DFT results

[rev-vdW-DF2] CHOH on Cl-precovered Rh(111) (6.0 Cl/nm²), 1.01 nm² cell: net charge of the adsorbed species by Bader analysis = 0.17 e, change in work function due to adsorption = -0.09 eV, ω_max of the adsorbate (harmonic) = 3331 cm⁻¹
[rev-vdW-DF2] CHCCH on the (101̄1) surface of ruthenium: net charge of the adsorbed species by Bader analysis = -0.79 e, work function change upon adsorption at one adsorbate per 0.93 nm² = -0.43 eV, ω_max of the adsorbate (harmonic) = 2997 cm⁻¹
[rev-vdW-DF2] SiHI₂/HfSi(210) (Si termination, lattice parameters b < c < a) (remark: an adsorbate has partly split): net charge of the adsorbed species by Bader analysis = -0.83 e, work function change upon adsorption at one adsorbate per 1.07 nm² = 0.40 eV, ω_max of the adsorbate (harmonic) = 1562 cm⁻¹
[r2SCAN+rVV10] BF₃/a-Si₃N₄ (4.3 NH₂ nm⁻², 4.3 NH nm⁻²), coverage 0.86 per nm², intact (remark: one small patch, and a learned potential made the glass; the surface is metastable, as it has a lower form): net charge of the adsorbed species by Bader partitioning = -0.13 e, E_vac(after adsorption) − E_vac(before adsorption) = 0.91 eV
[rev-vdW-DF2] surface-bound MoF₂ on (101̄1)-oriented hexagonal MoSi₂ with silicon termination: net charge of the adsorbed species by Bader analysis = -0.57 e, work function change upon adsorption at one adsorbate per 1.07 nm² = 0.40 eV, ω_max of the adsorbate (harmonic) = 612 cm⁻¹
[rev-vdW-DF2] EtCp adsorbed on Si-terminated CoSi2(111): net charge of the adsorbed species by Bader analysis = -0.68 e, work function change upon adsorption at one adsorbate per 1.12 nm² = -0.81 eV, ω_max of the adsorbate (harmonic) = 3121 cm⁻¹
[r2SCAN+rVV10] H₂ on the 2×1 Si(100) surface, each dimer half NH₂- and half H-terminated, with the NH₂ ends all on one side of the row, coverage 0.85 per nm², intact: net charge of the adsorbed species by Bader partitioning = -0.01 e, E_vac(after adsorption) − E_vac(before adsorption) = 0.01 eV
[r2SCAN+rVV10] pyridine adsorbed on hydroxylated wurtzite ZnO(0001), with 5.6 bridging OH per nm², coverage 0.92 per nm², intact (remark: the slab has an unscreened polarization field; a bond of the surface opens): net charge of the adsorbed species by Bader partitioning = 0.05 e, E_vac(after adsorption) − E_vac(before adsorption) = -0.18 eV